formula	space group	method	n(Cl 3p) per atom summed over filled states	occupied Cl 3p band centre relative to the VBM [eV]
PtCOCl2	P42/m	r²SCAN+rVV10	5.3	-2.98